RPBE//r2SCAN+rVV10 gives the etch step (*O)3Si(OH) + H2O(g) + H2O(g) → (*O)2Si(OH)2 + *OH + H2O(g) (H2O breaking the Si-O back bond, with a second H2O as the proton's relay) on amorphous SiO₂ surface with a coverage of 4.1 OH/nm² (Si site, reactant r(Si-O) = 1.60, 1.63, 1.64, 1.64 Å, rupture of the 1.64 Å bond, A_cell = 1.45 nm²) (remark: r2SCAN+rVV10 missed its lab check on barriers; a higher saddle may lie on the way; one patch of a glass that a learned potential made; one site of one small amorphous model; the surface is metastable, as it has a lower form) an activation barrier relative to the adsorbed reactants of 1.62 eV, an E_TS (relative to separated reactants) of 0.98 eV and a reverse barrier height measured from the adsorbed product state of 1.01 eV.
rev-vdW-DF2//r2SCAN+rVV10 predicts that the etch step (*Si)GeH2Cl → *SiH + GeHCl(g) (GeHCl leaving) on hydrogen-terminated silicon (111) with one Si-H bond per top-layer atom (1.15 nm² slab model) (remark: r2SCAN+rVV10 missed its lab check on barriers; a lower path may exist; the products lie above the transition state; the saddle covers only part of the step) has a reaction barrier of 1.33 eV and a max(E_later − E_earlier) over all pairs of states on the reaction pathway, desorption included of 1.44 eV.